Simulation summary

Zn at the Σ3 (112)[1-10] symmetric tilt grain boundary in fcc Rh, substituting on the most compressed Rh site, one solute atom per 0.71 nm² | DFT (r2SCAN) (remark: this method missed its lab check) | segregation energy from a substitutional site in bulk Rh (negative if bound) 0.04 eV